amorphous mixed oxide of indium, gallium and zinc in the atomic proportions 2:1:1, 10 non-hydroxyl O atoms (those within 4 Å of the defect) at interstitial H (charge +1; as a hydroxyl; nearest metals Zn at 2.6 Å, In at 2.7 Å, In at 3.0 Å, In at 3.0 Å and In at 3.0 Å) by r²SCAN (remark: not checked against measurements; a learned potential made the glass; includes a lasting rearrangement of the glass; without the cell's charged background, about 0.2 eV higher per unit of positive charge) -> mean initial-state ΔEB(O 1s) relative to the same atoms with no defect -0.16 eV
amorphous gallium-zinc oxide (1:1 Ga:Zn), 11 O atoms (those within 4 Å of the defect) at an O vacancy (charge +2; the missing O was bonded to 2 Ga and 2 Zn; nearest metals Ga at 2.2 Å, Zn at 2.4 Å, Zn at 2.5 Å, Ga at 2.6 Å and Ga at 3.2 Å) by r²SCAN (remark: not checked against measurements; a learned potential made the glass; without the cell's charged background, about 0.2 eV higher per unit of positive charge) -> mean initial-state ΔEB(O 1s) relative to the same atoms with no defect 0.34 eV
amorphous mixed oxide of indium, gallium and zinc in the atomic proportions 1:4:1, 13 O atoms (those within 4 Å of the defect) at an O vacancy (charge +2; the missing O was bonded to 1 In, 1 Ga and 1 Zn; nearest metals Ga at 2.4 Å, Zn at 2.6 Å, In at 2.6 Å, Ga at 2.8 Å and Ga at 2.9 Å) by r²SCAN (remark: not checked against measurements; a learned potential made the glass; without the cell's charged background, about 0.2 eV higher per unit of positive charge) -> mean initial-state ΔEB(O 1s) relative to the same atoms with no defect 0.39 eV
amorphous mixed oxide of indium, gallium and zinc in the atomic proportions 4:1:1, 12 O atoms (those within 4 Å of the defect) at interstitial H (charge -1; as H on metal; nearest metals Ga at 1.6 Å, In at 2.8 Å, In at 3.1 Å, In at 3.3 Å and Ga at 3.3 Å) by r²SCAN (remark: not checked against measurements; a learned potential made the glass; usually not the lowest form at this charge; without the cell's charged background, about 0.2 eV higher per unit of positive charge) -> mean initial-state ΔEB(O 1s) relative to the same atoms with no defect -0.23 eV